bare β-Ga2O3(010), surface Ga atom (bonded to H and 3 O; 0.1 Å above the adsorbate-free surface's top heavy atom) beside reacted SiH4 (split into SiH3 (on O) and H (on Ga)), coverage 0.73 per nm² by r²SCAN+rVV10 (remark: the surface is metastable, as it has a lower form; other products may be lower) => length of the Ga–H bond 1.53 Å, min. Ga-O bond distance 1.85 Å, longest Ga-O bond distance 1.96 Å